DFT results

Compound	Method	Remark	Harmonic ΔG_ads at 200 °C, 10 Pa [eV]	Harmonic ΔG_ads at 300 °C, 10 Pa [eV]	Harmonic ΔG_ads at 400 °C, 10 Pa [eV]
CpH(ads) on Mo(321)	RPBE//rev-vdW-DF2	the same calculation in rev-vdW-DF2 missed its lab check on binding energies	-0.11	0.16	0.43